At the GAM level, Sr<sub>2</sub>OTe (space group P4/nmm) shows a volume of 28.9 Å^3/atom. According to r²SCAN, Hf2OsIn3 (space group P63/mmc) has a volume of 19.8 Å^3/atom. At the r²SCAN level, V<sub>4</sub>Cr (space group R-3m) shows a volume of 12.8 Å^3/atom. According to GGA-PBEsol, ordered Ca<sub>3</sub>Sn<sub>0.5</sub>Ge<sub>0.5</sub>O (space group P4/mmm) (1 + 1 superlattice) has a volume of 21.2 Å^3/atom.